Pb2Ge2SeSTe2 in Pm; HSE06 (remark: doubtful: the cells may differ in a second way, such as a distortion that only some of them made, so their differences needn't come from the stated change); calculated minimum vertical band gap 1.485 eV
BaHOBr in No. 186, cell parameters taken from SrHOBr; rMGGAC; calculated minimum vertical band gap 5.762 eV